r2SCAN+U predicts that triclinic MnFeSnSb2(PO4)6 (space group P1, no. 1) has a calculated direct gap Eg^dir of 1.80 eV and a calculated band gap with SOC of 1.80 eV.
HSE06 predicts that trigonal Mg3Al4As6S8Cl2 (space group P-3m1, no. 164) has a calculated direct gap Eg^dir of 2.41 eV.